DFT (LDA) gives YPd8Ga4 [C2/m] an electronic DOS in a window of about ±0.4 eV centered on the Fermi energy of 0.416 states/eV per atom.